Calculated properties

According to rev-vdW-DF2, SiH$_3$SiH$_2$/Mo$_3$Si(110) (Si termination, N(CH$_3$)$_2$ precoverage 3.7 nm⁻²) (1.35 nm² cell) (remark: the layer rearranges into a higher form than its reference, and a lower one may exist; an adsorbate has partly split; the search may have missed a lower arrangement of the layer) has a shortest adsorbate-surface Si-Si bond length of 2.30 Å, a minimum adsorbate–surface Si–Mo distance of 2.49 Å, a minimum adsorbate–surface H–Mo distance of 1.83 Å, a maximum Si–H bond distance in the adsorbate of 1.68 Å and an adsorbate Si–Si bond length of 2.71 Å.
At the rev-vdW-DF2 level, SiFCH3 adsorbed on Si-terminated HfSi(210) (axes b < c < a) shows a shortest adsorbate-surface Si-Si bond length of 2.45 Å, a minimum adsorbate–surface Si–Hf distance of 2.62 Å, a minimum adsorbate–surface F–Hf distance of 2.21 Å, a d(C–H) in the adsorbate of 1.10 Å, a d(C–Si) in the adsorbate of 1.88 Å and a d(Si–F) in the adsorbate of 1.81 Å.
According to rev-vdW-DF2, SiH$_2$CH$_3$ on Ni/Si-terminated NiSi(111) with preadsorbed Cp (1.9 nm⁻²) (1.54 nm² cell) has a shortest adsorbate-surface Si-Si bond length of 2.36 Å, a d(C–H) in the adsorbate of 1.10 Å, a d(C–Si) in the adsorbate of 1.89 Å and a d(Si–H) in the adsorbate of 1.50 Å.
According to rev-vdW-DF2, SiH$_3$SiHSiH$_3$/TaSi$_2$(10$\bar{1}$2) (Si termination, CH$_3$ precoverage 7.9 nm⁻²) (1.53 nm² cell) (remark: the surface itself rearranges; the layer rearranges into a higher form than its reference, and a lower one may exist; an adsorbed state may be short-lived; the layer has a lower arrangement that the search missed) has a shortest adsorbate-surface Si-Si bond length of 2.38 Å, a minimum adsorbate–surface Si–Ta distance of 2.62 Å, a minimum adsorbate–surface H–Ta distance of 1.85 Å, a maximum Si–H bond distance in the adsorbate of 1.86 Å and an adsorbate Si–Si bond length of 2.35 Å.
According to rev-vdW-DF2, SiClF adsorbed on Si-terminated ZrSi$_2$(021) (c < a < b) has a shortest adsorbate-surface Si-Si bond length of 2.39 Å, a minimum adsorbate–surface Si–Zr distance of 3.33 Å, a d(F–Si) in the adsorbate of 1.62 Å and a d(Si–Cl) in the adsorbate of 2.09 Å.
According to rev-vdW-DF2, adsorbed SiClCH3 on the Mo–Si-terminated t-MoSi2(110) surface (t = tetragonal) has a shortest adsorbate-surface Si-Si bond length of 2.28 Å, a minimum adsorbate–surface Si–Mo distance of 2.87 Å, a minimum adsorbate–surface Cl–Mo distance of 2.60 Å, a d(C–H) in the adsorbate of 1.10 Å, a d(C–Si) in the adsorbate of 1.88 Å and a d(Si–Cl) in the adsorbate of 2.32 Å.